First-principles data

Task: estimate the optB86b-vdW result for Cd2SbTaAs4 (Pmm2).
Answer: formation energy 0.12 eV per atom

Q: What does PBEsol give for rokühnite (H₄FeO₂Cl₂) (+0.5% biaxial strain in the (010) plane)?
A: The largest spin moment on one atom is 3.275 μB, the energy relative to the unstrained cell is 0.056 meV/atom and the mean in-plane stress, positive in tension is 0.191 GPa.

Q: What does CHGNet 0.3.0+D3(BJ) (machine-learned potential) give for demicheleite-(Cl) (BiSCl) (Pnma, no. 62) (-3% uniaxial strain along [010]) (remark: doubtful: it relaxed to a cell whose proportions differ from the given one's by over 8%)?
A: The energy relative to the unstrained cell is 1.476 meV/atom and the uniaxial stress, positive in tension is -0.726 GPa.

Task: estimate the PBE result for zinc-blende InSb (F4̄3m, no. 216) (+0.5% uniaxial strain along [001]).
Answer: energy relative to the unstrained cell 0.086 meV/atom and uniaxial stress, positive in tension 0.162 GPa

Q: What does SevenNet-l3i5 (machine-learned potential) give for Sn3N4 (P31c)?
A: The elastic constant C44 is 39.25 GPa.

Task: estimate the PBE+U result for cubic Ti₂MnO₄.
Answer: largest spin moment on one atom 4.500 μB

Q: What does MS2 give for NiAg (R-3m) (+0.5% uniaxial strain along [0001])?
A: The mean Fermi velocity is 3.212 10⁵ m/s.

Q: What does MACE-MPA-0 (machine-learned potential) give for Zr₃SrBa₂O₉ (P3̄m1, no. 164)?
A: The bulk modulus is 152 GPa.

Q: What does PBE give for Ca₂PI (R3̄m, no. 166) (+1.2% uniaxial strain along [11-20])?
A: The mean transverse strain is -0.281 %.

Task: estimate the CHGNet 0.3.0 (machine-learned potential) result for Pt₂Rh (P3̄m1, no. 164) (+2.25% biaxial strain in the (0001) plane).
Answer: volume 15.5 Å³ per atom

Task: estimate the PBEsol result for a free-standing 2D crystal of TiHf₃Se₈ (+0.5% uniaxial strain in its plane, at right angles to a shortest lattice vector).
Answer: calculated band gap 0.17 eV

Task: estimate the PBE+D3(BJ) result for AuBr (P42/ncm) (-2.25% uniaxial strain along [100]) (remark: doubtful).
Answer: hole mass (harmonic mean over directions) 0.709 m_e

Task: estimate the PET-OMat-S (machine-learned potential) result for TaTiC₂ (R3̄m, no. 166) (+1% uniaxial strain along [0001]).
Answer: energy relative to the unstrained cell 1.207 meV/atom and uniaxial stress, positive in tension 3.700 GPa

Q: What does r²SCAN give for VFeRu₂ (Fm3̄m, no. 225) (on the lattice of Ru2FeSn)?
A: The calculated band gap is 0.00 eV.

Q: What does SCAN give for AlCuAg₂ (P3m1, no. 156) (remark: doubtful)?
A: The mean Fermi velocity is 9.684 10⁵ m/s.

Q: What does MACE-MPA-0+D3(BJ) (machine-learned potential) give for GaAlP₂S₈ (C2, no. 5)?
A: The shear modulus (Hill average) is 18.46 GPa, the Young's modulus (Hill average) is 46.62 GPa, the Poisson's ratio (Hill average) is 0.263, the longitudinal speed of sound in a polycrystal is 4.614 km/s, the transverse speed of sound in a polycrystal is 2.617 km/s and the elastic Debye temperature is 312.4 K.

Experimentally, AlSb (F-43m) has a smallest direct gap of 2.4 eV (zincblende).
Task: estimate the PBEsol+D3 result for AlSb (F-43m).
Answer: calculated smallest direct gap 1.616 eV

Task: estimate the PET-OMat-S (machine-learned potential) result for YNa₃Cl₆ (Fm3̄m, no. 225).
Answer: energy relative to the P21/c structure 137.8 meV/atom

Task: estimate the PBEsol result for GaIn₃Te₄ (I422, no. 97) (-1.6% uniaxial strain along [001]).
Answer: lattice constant a 8.230 Å, lattice constant c 6.909 Å, density 6.561 g/cm³, mean distance to the nearest neighbour 2.981 Å, shortest distance from Ga to its first shell of neighbours 3.450 Å and longest distance from Ga to its first shell of neighbours 3.454 Å

Q: What does GFN1-xTB (tight binding) give for WMoS₄ (P6̄m2, no. 187) (-2% biaxial strain in the (0001) plane) (remark: doubtful: it relaxed to a cell whose proportions differ from the given one's by over 8%)?
A: The energy relative to the unstrained cell is 9.622 meV/atom and the mean in-plane stress, positive in tension is -4.604 GPa.

Task: estimate the PBE+D3(BJ) result for Ga₄TeSe₂S (P3m1, no. 156) (-1% uniaxial strain along [11-20]).
Answer: mean transverse strain 0.222 %

Task: estimate the LDA result for fluorite-type CuAl₂ (+1% biaxial strain in the (111) plane, other dimensions held).
Answer: density of states within about 0.2 eV of the Fermi level 0.276 states/eV per atom, mean Fermi velocity 11.52 10⁵ m/s, energy relative to the unstrained cell 2.367 meV/atom and mean in-plane stress, positive in tension 2.503 GPa

Q: What does rigid-ion Morse (force field) give for Sr2SnTiO6 (Pmm2) (remark: doubtful)?
A: The volume is 12.8 Å³ per atom.

Task: estimate the PBEsol result for WCdMg₂Te₆ (Imm2, no. 44) (remark: doubtful).
Answer: density of states within about 0.2 eV of the Fermi level 0.207 states/eV per atom

Q: What does PET-OMAD-S (machine-learned potential) give for Sn₃Si₇ (R3m, no. 160) (-3% biaxial strain in the (0001) plane)?
A: The volume is 23.0 Å³ per atom.

Q: What does PET-OMAD-S+D3(BJ) (machine-learned potential) give for In2PBr (R3m)?
A: The shear modulus (Hill average) is 11.07 GPa, the Young's modulus (Hill average) is 29.25 GPa, the elastic constant C11 is 54.10 GPa, the elastic constant C12 is 22.67 GPa, the elastic constant C13 is 12.87 GPa and the elastic constant C33 is 44.13 GPa.

Q: What does PBE give for Ti₂HfPb₃O₉ (P4/mmm, no. 123)?
A: The calculated band gap is 1.62 eV.

Task: estimate the PBEsol result for Ti₃ZrSi₂Ge₂ (Pmmm, no. 47).
Answer: volume 15.8 Å³ per atom

Q: What does PBE+D3(BJ) give for Mg₂H₂GeO₅ (Imm2, no. 44)?
A: The calculated smallest direct gap is 4.015 eV.

Q: What does PBEsol give for CoMnAsCl (P3m1, no. 156) (at 4 GPa) (remark: doubtful)?
A: The lattice constant c is 5.953 Å.

Q: What does HSE06 give for a free-standing 2D crystal of GeSb₂Te₄ (remark: doubtful: the step to a band edge, which was taken from another method's bands, may not hold here)?
A: The ionization energy is 4.59 eV.

Q: What does PBE give for PtNa₂H₄ (I4/mmm, no. 139) (-1.5% biaxial strain in the (100) plane) (remark: doubtful)?
A: The hole mass (harmonic mean over directions) is 2.088 m_e.